{"compound": "amorphous SiO2 film surface with an areal OH density of 4.1/nm²", "system": "reaction O-[C3H9Si]* + Mn(iPr-amd)2 → O-Mn(iPr-amd)* + [C3H9Si]iPr-amd (Mn(iPr-amd)2 = bis(N,N'-diisopropylacetamidinato)manganese) at a full inhibitor layer of (dimethylamino)trimethylsilane (bound by SiMe3(NMe2) + H* → SiC3H9* + C2H7N; 2.8 per nm²), less one molecule per cell,, 1.45 nm² supercell", "method": "r2SCAN+rVV10", "remark": "an unconfirmed saddle; one patch of a glass that a learned potential made; the slab has a lower form", "length of the reacting Si–N bond in the transition-state structure [angstrom]": 2.54, "length of the reacting Mn–O bond in the transition-state structure [angstrom]": 3.27, "length of the reacting Si–O bond in the transition-state structure [angstrom]": 1.85, "smaller reactive Mn-N separation at the transition state [angstrom]": 2.13, "longer of the two Mn-N distances involved in the reaction at the transition state [angstrom]": 2.16}
{"compound": "bare Mo(110)", "system": "reaction Si(NCO)4 → Si(NCO)3* + NCO* at a full inhibitor layer of butanethiol (bound by BuSH → C4H9S* + ½ H2; 5.9 per nm²), less one molecule per cell,, 1.54 nm² cell", "method": "r2SCAN+rVV10", "remark": "the inhibitors move aside, over an unknown barrier", "length of the reacting Si–N bond in the transition-state structure [angstrom]": 2.35, "length of the reacting N–Mo bond in the transition-state structure [angstrom]": 2.09}
{"compound": "bare Ru(0001)", "system": "reaction Si(NCO)4 → Si(NCO)3* + NCO* at a full inhibitor layer of (dimethylamino)trimethylsilane (bound by SiMe3(NMe2) → SiC5H14N* + ½ H2; 1.9 per nm²), less one molecule per cell,, 1.57 nm² cell", "method": "r2SCAN+rVV10", "remark": "an unconfirmed saddle", "length of the reacting Si–N bond in the transition-state structure [angstrom]": 2.07, "length of the reacting Si–Ru bond in the transition-state structure [angstrom]": 2.27, "length of the reacting N–Ru bond in the transition-state structure [angstrom]": 2.05}